First-principles data

Crystal, System, Theory, Remark, Thermochemical threshold energy at 0 K [eV]
gas-phase dissociative ionization e⁻ + CoCp(C2Me2) → Co(C2Me2)⁺ + Cp + 2 e⁻, C2Me2: 2-butyne, B2GP-PLYP-D3(BJ)//ωB97X-D3(BJ), not checked against measurements; a ground state's spin is unsure; spin-contaminated, 9.41